- GeMgV (space group P4/nmm, No. 129): TASK density of states within about 0.2 eV of the Fermi level 0.491 states/eV per atom
- Pt2ScSrZn (space group I-4m2, No. 119), (100) surface plane, 10.4 Å thick: r2SCAN+SOC density of states within about 0.2 eV of the Fermi level 0.430 states/eV per atom
- AgHfZn, slab model of the (10-10) surface, ~13 Å thick, indexed on the ordered crystal's axes, outermost Ag replaced by Cd: optB88-vdW density of states within about 0.2 eV of the Fermi level 0.783 states/eV per atom
- Co2Mo (space group P6_3/mmc, No. 194), (10-10) surface plane, 8.0 Å thick: DFT-r2SCAN density of states within about 0.2 eV of the Fermi level 0.925 states/eV per atom, spin polarisation near the Fermi level -37.66 %, largest spin moment on one atom 2.026 μB
- V8Sn (space group I4/mmm), (101) surface, 5.8 Å film: DFT-r2SCAN density of states within about 0.2 eV of the Fermi level 1.295 states/eV per atom
- N3V4, slab model of the (100) surface, ca. 8 Å thick, outermost vanadium exchanged for niobium: DFT-PBEsol density of states within about 0.2 eV of the Fermi level 0.689 states/eV per atom
- Cu2Pt3W (space group P4/mmm, No. 123), (110) surface plane, 7.8 Å thick: DFT (LDA) density of states within about 0.2 eV of the Fermi level 0.693 states/eV per atom
- AsPd2Te, slab model of the (11-20) surface, ca. 8 Å thick, outermost tellurium exchanged for selenium: DFT (LDA) (remark: doubtful) density of states within about 0.2 eV of the Fermi level 0.457 states/eV per atom
- Al2Ga3Y (space group P-3m1, No. 164), (11-20) surface plane, 9.0 Å thick: vdW-DF-C09 (remark: doubtful) density of states within about 0.2 eV of the Fermi level 0.631 states/eV per atom
- CoMo5Ta6 (space group Immm, No. 71), (001) surface plane, 6.7 Å thick: DFT-PBEsol density of states within about 0.2 eV of the Fermi level 1.077 states/eV per atom, spin polarisation near the Fermi level -1.13 %, largest spin moment on one atom 0.877 μB
- As2CuY (space group I4/mmm, No. 139): GAM density of states within about 0.2 eV of the Fermi level 0.222 states/eV per atom
- Ir5MgMo4 (space group P4/mmm, No. 123), (101) surface plane, 11.0 Å thick: r2SCAN+rVV10 density of states within about 0.2 eV of the Fermi level 0.745 states/eV per atom